DFT results

crystal; case; theory; remark; stable charge state throughout the Si band gap [e]
an O vacancy near the interface of SiO2 on Si(110); 0.2 Å into the amorphous SiO2 from interface 1, at a site bonded to 2 Si; TASK; "one site in one model; shallow levels aren't counted"; 0.00